{"compound": "CsSnSe2S", "space_group": "P-1", "system": "at 300 K", "method": "r²SCAN+rVV10", "frequency below which heat is carried in 100 nm grains (50%) [cm-1]": 29, "frequency below which heat is carried in 100 nm grains (90%) [cm-1]": 133}
{"compound": "olivine MgCoSiO4", "system": "at 600 K", "method": "r²SCAN+U", "frequency below which heat is carried in 100 nm grains (50%) [cm-1]": 101, "frequency below which heat is carried in 100 nm grains (90%) [cm-1]": 321}
{"compound": "K2MgCl4", "space_group": "I4/mmm", "system": "holes", "method": "r²SCAN + spin-orbit coupling", "highest power factor over relaxation time (300 K) [×10¹⁰ W/(m K² s)]": 10, "highest power factor over relaxation time (600 K) [×10¹⁰ W/(m K² s)]": 20, "highest power factor over relaxation time (900 K) [×10¹⁰ W/(m K² s)]": 24}
{"compound": "YMnF5", "space_group": "C2/c", "method": "r²SCAN+U", "mean on site force constant (Y) [N/m]": 268, "mean on site force constant (Mn) [N/m]": 178, "mean on site force constant (F) [N/m]": 99}